As measured, unstrained PtMo3 (Pm-3n) has a = 4.987 Å. We ran DFT-PBEsol on A15 PtMo3 (Pm-3n) (uniaxial [111] strain of -2.4%) and found that its lattice parameter along the a axis is 4.953 angstrom, its theoretical density is 13.21 g/cm³, its mean nearest-neighbour (NN) spacing is 2.548 angstrom, its d_min(Mo–first shell) is 2.477 angstrom, its maximum distance from Mo to its first-shell neighbors is 3.115 angstrom and its mean transverse strain ε_trans is 1.022 %.